DFT results

According to PBE, NiCoSi4 (C2/m) (remark: doubtful: the average over energy may be far from the value at the Fermi level itself, and can even change the other way) has an electronic DOS in a window of about ±0.4 eV centered on the Fermi energy of 0.177 states/eV per atom.